When LuAg2Al [Fm-3m] is calculated with BEEF-vdW, the density of states N(E) averaged over approximately EF ± 0.2 eV is 0.376 states/eV per atom, the average electron speed at the Fermi level is 6.998 10⁵ m/s, the ħω_p (directional average) is 5.080 eV and the direction-averaged resistivity scaling figure of merit (ρ0λ) is 14.24 10⁻¹⁶ Ω m².
We ran rev-vdW-DF2 on Ni3Si [Pm-3m] and found that its density of states N(E) averaged over approximately EF ± 0.2 eV is 0.567 states/eV per atom and its average electron speed at the Fermi level is 1.474 10⁵ m/s.